First-principles data

Q: What does DFT-r2SCAN give for the (100) surface of Ba3GeO in Pnma?
A: The surface energy σ is 0.46 J/m^2.

Q: What does DFT-r2SCAN give for Mg₃Ga₂Te₄O₁₈(303̄2) surface in P321?
A: The surface energy σ is 1.22 J/m^2.

Task: estimate the DFT-r2SCAN result for the (001) surface of CsPt3O6 in Cmcm (remark: may be polar).
Answer: surface energy σ 0.47 J/m^2

Q: What does DFT-r2SCAN give for NaSr₃Mn₄O₁₂(112̄1) surface in P3̄m1?
A: The surface energy σ is 0.94 J/m^2.

Task: estimate the DFT-r2SCAN result for ScHfN₂(202̄1) surface in P6₃/mmc.
Answer: surface energy σ 2.01 J/m^2

Q: What does DFT-r2SCAN give for BiAl₃Te₆(31̄2̄1) surface in P3̄1c?
A: The surface energy σ is 0.24 J/m^2.

Task: estimate the DFT-r2SCAN result for Gd₈AgGa₇O₂₄(100) surface in P2₁/c.
Answer: surface energy σ 1.31 J/m^2

Q: What does DFT-r2SCAN give for CaHf₄O₉(120) surface in P1̄?
A: The surface energy σ is 1.02 J/m^2.

Q: What does r2SCAN+rVV10 give for the (01-12) surface of InGaTe2 in R3m (remark: may be polar)?
A: The surface energy σ is 0.31 J/m^2.

Q: What does r2SCAN+rVV10 give for the (11-1) surface of CsWS3 in C2/m?
A: The surface energy σ is 0.23 J/m^2.

Q: What does DFT-r2SCAN give for Cs₂CaSiO₄(100) surface in Pca2₁?
A: The surface energy σ is 0.70 J/m^2.

Q: What does r2SCAN+rVV10 give for AcSBr(100) surface in P2₁/c?
A: The surface energy σ is 0.41 J/m^2.

Q: What does r2SCAN+rVV10 give for the (0001) surface of SnP in P-3m1?
A: The surface energy σ is 0.18 J/m^2.

Task: estimate the DFT-r2SCAN result for CaLaGe₃(101) surface in Fmmm.
Answer: surface energy σ 0.63 J/m^2

Task: estimate the r2SCAN+rVV10 result for ThNi₃(100) surface in Pmma (spin-paired calculation).
Answer: surface energy σ 1.94 J/m^2

Q: What does DFT-r2SCAN give for Ag₂CdGeS₄(010) surface in Pmn2₁?
A: The surface energy σ is 0.21 J/m^2.